Computed values

Task: estimate the r²SCAN molecular dynamics result for one impact of a neutral 6.8 eV Xe atom on pristine Pt(111) (incident at 30° from the normal, on a line that passes 0.41 Å from Pt at the top and 0.81 Å from Pt 2.3 Å below the top, slab at 0 K) (remark: not checked against measurements; one trajectory, not a mean).
Answer: exit energy of the reflected Xe 1.95 eV, energy ratio E_1/E_0 of the scattered Xe projectile 28.7 %, final polar angle of the scattered Xe atom relative to the surface normal 27 ° and scattering angle θ of reflected xenon (from the direction of incidence) 124 °

Q: What does r²SCAN on r²SCAN+rVV10 geometries give for a C atom (in C2F3O2; bonded to 2 O and C) of the adsorbed product of the step OH* + CF3COOH → O2CCF3* + H2O on hydroxylated MgO(111) surface with 13.1 bridging OH groups per nm² (1.09 nm⁻² coverage) (remark: the product may have lower forms)?
A: The Bader charge on C in the ground state is 1.81 e.

Q: What does r²SCAN+rVV10 give for Na adatom on free-standing 1H-phase MoS2 monolayer under 2% biaxial tension with a top-face and a bottom-face S vacancy placed as close as possible (TS for passing through the sheet)?
A: The perpendicular distance from the mid-plane of the sheet is 0.00 Å, the Q_B(Na) is 0.74 e, the Hirshfeld magnetic moment of Na is 0.01 μB, the net spin moment is 1 μB, the shortest Na–Mo interatomic distance is 2.56 Å and the energy required to deform the sheet is 3.59 eV.

Q: What does r²SCAN+rVV10 give for a substrate-free Hf0.5Zr0.5O2 film with a thickness of 8 cation layers, cut parallel to the (101) plane of the polar Pca21 crystal (polar axis c, Hf and Zr in alternate planes, with 1 × (O²⁻ added on the positive face and O²⁻ taken off on the negative face) per 37 Å² cell) (remark: not checked against measurements; it may have no barrier to the lower form; only metastable)?
A: The cation-plane spacing d(1–2), numbered inwards from the face at the positive end of the polarisation is 1.662 Å, the cation-plane spacing d(2–3), numbered inwards from the face at the positive end of the polarisation is 1.821 Å, the cation-plane spacing d(3–4), numbered inwards from the face at the positive end of the polarisation is 1.732 Å, the cation-plane spacing d(4–5), numbered inwards from the face at the positive end of the polarisation is 1.868 Å, the cation-plane spacing d(5–6), numbered inwards from the face at the positive end of the polarisation is 1.771 Å and the cation-plane spacing d(6–7), numbered inwards from the face at the positive end of the polarisation is 1.861 Å.

Q: What does DD-PBE0 on HSE06 geometries give for a Co interstitial (Co_i) in 4H-carborundum (4H polytype, charge 0, spin 1/2, about Cs symmetry, nucleus: Co with 4 C at 1.94 to 2.03 Å and 6 Si at 2.20 to 2.32 Å, part of the defect and with the most spin) (remark: this charge is never the stable one)?
A: The spin density integrated over the atom's Voronoi cell is 0.777 electrons.

Task: estimate the HSE06 at r²SCAN's lattice result for a substitutional Mg impurity at the Hf site adjacent to a substitutional N impurity at the O site (Mg_Hf–N_O) in monoclinic hafnium(IV) oxide (net charge 0, oxygen site of coordination number 3, defect symmetry C1).
Answer: bond length r(N–O) in the defect centre 1.364 Å

Task: estimate the scalar-relativistic Hartree-Fock result for an isolated B⁰–Y⁰ atom pair (lowest-lying state found, measured from the free-atom dissociation limit) (remark: not checked against measurements).
Answer: two-body interaction energy at 1.5 Å separation 5.367 eV, two-body interaction energy at 1.6 Å separation 3.440 eV, two-body interaction energy at 1.8 Å separation 0.467 eV and two-body interaction energy at 2 Å separation -1.014 eV

Q: What does ωB97M-V//ωB97X-D3(BJ) give for gaseous CuFCl (name: chlorofluorocopper)?
A: The chlorine 3p content of the orbital vacated by vertical electron removal is 91 %, the copper 3d content of the orbital vacated by vertical electron removal is 6 % and the √⟨r²⟩ of the orbital emptied upon vertical ionization is 1.3 Å.